crystal, system, method, remark, "lowest segregation energy, referenced to a substitutional site in bulk Rh (negative values favour segregation) [eV]"
Ge solute at the Σ9(221)[1-10] STGB in fcc Rh, one solute atom per 0.87 nm², RPBE, the same calculation in r2SCAN missed its lab check, -0.40